Formula, Case, Method, Result
Ni(111) with adsorbed CF2 and no other surface species or termination layer, "undissociated, 1.20 molecules/nm²", rev-vdW-DF2, "shortest interfacial C-Ni bond, adsorbate C to substrate Ni 1.91 Å"
"CH2C(CH2)NC(CH2)N on Ni-terminated δ-Ni2Si(100), axes b < a < c", -, rev-vdW-DF2, nearest-neighbour C_ads–Ni_surf distance 2.00 Å; nearest-neighbour N_ads–Si_surf distance 1.74 Å; nearest-neighbour N_ads–Ni_surf distance 1.93 Å; longest intra-adsorbate C-C bond length 1.48 Å; longest C-N bond length in the adsorbate 1.36 Å
CH3C(C)CH3 adsorbed on NiAl(110) exposing both Al and Ni atoms, -, rev-vdW-DF2, nearest-neighbour C_ads–Ni_surf distance 1.99 Å; nearest-neighbour C_ads–Al_surf distance 2.19 Å; longest intra-adsorbate C-C bond length 1.50 Å